Calculated properties

Q: What does r2SCAN+rVV10 give for TaS<sub>2</sub> (tantalum disulfide) (R-3m, #166)?
A: The worst-axis resistivity scaling figure of merit ρ<sub>0</sub> × λ is 151 ×10⁻¹⁶ Ω m².